DFT results

## breaking of the silicon-silicon bond in Si(OH)$_2$F-SiH$_3$ (a molecular model of silicon) by HF under aqueous conditions, extra explicit waters: 3, etchant: 1 M, mechanism: associative
r2SCAN-D4/SMD//B3LYP-D4 results
remark: this method missed its lab check
ΔG(separated reactants → reactant complex) at 25 °C: 8.3 kJ/mol
free energy of activation from the separated reactants to the first transition state at 25 °C (Si–F bond formation with 2 hydrogen transfers): 28.6 kJ/mol
ΔG(separated reactants → intermediate adduct) at 25 °C: 15.9 kJ/mol
free energy of the second transition state (Si–Si bond breaking, 3 hydrogen transfers) with respect to the isolated reactants at 25 °C: 76.5 kJ/mol
free energy of the product complex with respect to the isolated reactants at 25 °C: -111.8 kJ/mol

## the aqueous cleavage of the Si-N bond of Si(NH2)(OH)2-NH2 (a cluster model of silicon nitride) by HF, 3 further explicit waters, etchant at 1 mol/L, associative path
r2SCAN-D4/SMD//B3LYP-D4 results
remark: this method missed its lab check
ΔG(separated reactants → reactant complex) at 25 °C: -23.4 kJ/mol
relative Gibbs energy of TS1 (Si-F formation, 25 °C, separated reactants taken as zero): 2.9 kJ/mol
ΔG(separated reactants → intermediate adduct) at 25 °C: -50.7 kJ/mol
free energy of the second transition state (Si–N bond breaking) relative to the isolated reactants at 25 °C: -33.2 kJ/mol
free energy of the product complex with respect to the isolated reactants at 25 °C: -96.3 kJ/mol

## oxidation of Ge(OH)$_2$F–SiH$_3$ (SiGe model cluster) at the Ge–Si bond by CH3COOOH(aq), with 3 extra water molecules treated explicitly, 1 mol L⁻¹ etchant, oxidation via a multistep mechanism
ωB97M-V/SMD//B3LYP-D4 results
remark: this method missed its lab check
ΔG(separated reactants → reactant complex) at 25 °C: 17.4 kJ/mol
ΔG(separated reactants → intermediate adduct) at 25 °C: 40.5 kJ/mol
ΔG(isolated reactants → TS2) at 25 °C (Si-O formation, Ge-Si and O-O cleavage and H transfer in TS2): 75.4 kJ/mol
free energy of the product complex with respect to the isolated reactants at 25 °C: -422.5 kJ/mol

## HCl-mediated Si–N bond cleavage in the Si(OH)$_3$-NH$_2$ cluster model of SiN_x in water, associative mechanism, 3 additional explicit waters, preformed etchant complex at 1 mol/L
LC-ωPBE-D3(BJ)/SMD//B3LYP-D4 results
remark: this method missed its lab check
ΔG(separated reactants → reactant complex) at 25 °C: -25.9 kJ/mol
relative Gibbs energy of TS1 (Si-Cl formation, 25 °C, separated reactants taken as zero): -0.1 kJ/mol
ΔG(separated reactants → intermediate adduct) at 25 °C: -11.3 kJ/mol
free energy of the second transition state (Si–N bond breaking) relative to the isolated reactants at 25 °C: 21.4 kJ/mol
free energy of the product complex with respect to the isolated reactants at 25 °C: -9.8 kJ/mol